Simulation summary

Task: estimate the rSCAN result for VTeClBr (Imm2).
Answer: density of electronic states g(E) within roughly 0.2 eV on either side of the Fermi level 0.472 states/eV per atom, average v_F 2.898 10⁵ m/s, spin polarization around the Fermi energy 87.82 % and largest on-site spin moment 2.012 μ_B

Q: What does LDA+SOC give for Ti3MoN2 (Imm2) (under uniaxial strain of +3% in the [001] direction)?
A: The density of electronic states g(E) within roughly 0.2 eV on either side of the Fermi level is 0.711 states/eV per atom.

Q: What does r²SCAN give for Ru4Cu3Al3 (C2/m)?
A: The density of electronic states g(E) within roughly 0.2 eV on either side of the Fermi level is 0.719 states/eV per atom.

Q: What does GGA-PBEsol give for CoNi3GeSi3 (Pm) (pressurized to 1.5 GPa)?
A: The density of electronic states g(E) within roughly 0.2 eV on either side of the Fermi level is 0.274 states/eV per atom.

Task: estimate the GGA-PBEsol result for InRu (Pm-3m).
Answer: density of electronic states g(E) within roughly 0.2 eV on either side of the Fermi level 1.113 states/eV per atom, average v_F 3.775 10⁵ m/s, isotropic shear modulus μ (Hill approximation) 80.57 GPa, E_Hill 211.1 GPa, elastic stiffness c11 248.7 GPa and elastic stiffness c12 153.1 GPa

Task: estimate the GGA-PBEsol result for ZrTaNb2N4 (Pmm2) (+2.4% biaxial strain in the (001) plane).
Answer: density of electronic states g(E) within roughly 0.2 eV on either side of the Fermi level 0.369 states/eV per atom, elastic strain energy 23.61 meV/atom and avg. in-plane stress (+ = tension) 14.38 GPa

Q: What does GGA-PBEsol give for fcc Fe (Fm-3m) (remark: not the ground state)?
A: The density of electronic states g(E) within roughly 0.2 eV on either side of the Fermi level is 1.637 states/eV per atom, the average v_F is 3.779 10⁵ m/s, the spin polarization around the Fermi energy is -8.27 % and the largest on-site spin moment is 0.422 μ_B.
In experiments on Fe (Fm-3m), the ordered moment is 0.7 μB (fcc, for Fe, metastable fcc phase).

Task: estimate the TPSS result for Fe3Co (Cmmm).
Answer: density of electronic states g(E) within roughly 0.2 eV on either side of the Fermi level 0.861 states/eV per atom, average v_F 3.395 10⁵ m/s, spin polarization around the Fermi energy 4.11 % and largest on-site spin moment 2.345 μ_B

Task: estimate the DFT-LDA result for KBaTi2O6 (P4/mmm) (+2.4% biaxial strain in the (001) plane).
Answer: density of electronic states g(E) within roughly 0.2 eV on either side of the Fermi level 0.498 states/eV per atom, elastic strain energy 13.97 meV/atom and avg. in-plane stress (+ = tension) 7.755 GPa

Task: estimate the DFT-LDA result for SnPb3C2Ge2 (P3m1).
Answer: density of electronic states g(E) within roughly 0.2 eV on either side of the Fermi level 0.331 states/eV per atom

Q: What does GGA-PBE give for WO2 (P42/mnm) (lattice parameters set to CrO2 values)?
A: The density of electronic states g(E) within roughly 0.2 eV on either side of the Fermi level is 0.556 states/eV per atom.

Q: What does TPSS give for AgGaSSe (P3m1)?
A: The density of electronic states g(E) within roughly 0.2 eV on either side of the Fermi level is 0.392 states/eV per atom.

Q: What does LAK give for Pb2SbVO6 (Amm2) (+2% [010] uniaxial strain, lateral dimensions fixed) (remark: doubtful: the cells may be in different spin or electronic states, so their differences needn't come from the stated change)?
A: The density of electronic states g(E) within roughly 0.2 eV on either side of the Fermi level is 0.192 states/eV per atom, the spin polarization around the Fermi energy is 78.15 % and the largest on-site spin moment is 1.493 μ_B.

Q: What does LDA (VWN) give for LiHf5 (P-62m)?
A: The density of electronic states g(E) within roughly 0.2 eV on either side of the Fermi level is 1.149 states/eV per atom.

Task: estimate the r²SCAN result for Nb2RuCu (P4/mmm) (under uniaxial strain of -1% in the [001] direction).
Answer: density of electronic states g(E) within roughly 0.2 eV on either side of the Fermi level 0.741 states/eV per atom, average v_F 3.144 10⁵ m/s, elastic strain energy 0.521 meV/atom and uniaxial tensile stress (negative in compression) -0.844 GPa

Task: estimate the DFT-LDA result for Rh6GeSi (P4/mmm).
Answer: density of electronic states g(E) within roughly 0.2 eV on either side of the Fermi level 1.172 states/eV per atom